Simulation summary

Li2CN2 (100) in I4/mmm, 7.3 Å film by PBEsol => surface energy 0.39 J/m²
Cd4MgTe5 in R3m by MACE-MPA-0+D3(BJ) (machine-learned potential) => shear modulus (Hill average) 10.75 GPa, Young's modulus (Hill average) 29.51 GPa, elastic constant C11 57.73 GPa, elastic constant C12 31.16 GPa, elastic constant C13 26.77 GPa, elastic constant C33 60.70 GPa
Pt2V3Nb3 (10-10) in R32, 6.1 Å film by vdW-DF (remark: doubtful: it includes the strain energy of another functional's geometry) => surface energy 2.47 J/m²
CrV4 (10-11) in R-3m, 13.8 Å film by r²SCAN => calculated band gap 0.00 eV
CoTeS2 in R-3m, neutral cobalt-on-sulfur antisite defect, 28-atom cell, from the pure elements by MS-PBEl (remark: doubtful: it includes the strain energy of another functional's geometry) => formation energy 2.18 eV
NbTa3Ag4O12 in Im-3m by PBEsol => volume 12.3 Å³ per atom
ZrYBa2O6 in C2/m, neutral zirconium-on-barium antisite defect, 30-atom cell by r2SCAN+D3(BJ) => density of states within about 0.4 eV of the Fermi level 0.576 states/eV per atom
L12 InAg3, bismuth on the indium site, 1 in 8 by HSE06 (remark: doubtful) => substitution energy 0.48 eV